Calculations on rhombohedral Ca2CuB (space group #160) with SevenNet-l3i5 (machine-learned potential) yield a lowest optical phonon at the zone centre (negative if imaginary) of 119.2 cm⁻¹.
With PET-OMat-S (machine-learned potential), we obtain for cubic ordered Lu3Al0.5Ga0.5N (space group #225) a volume of 20 Å³ per atom.
With GGA-PBEsol, we obtain for monoclinic RbLiMgO2 (space group #12) a mean electron mass of 0.39 electron masses.
Calculations on monoclinic Mg2ScPd2 (space group #12) (+1.6% [001] uniaxial strain, lateral dimensions fixed) with MS-B86bl yield a density of states within about 0.2 eV of the Fermi level of 0.527 states/eV per atom, an energy relative to the unstrained cell of 1.726 meV/atom and a uniaxial stress, positive in tension of 1.910 GPa.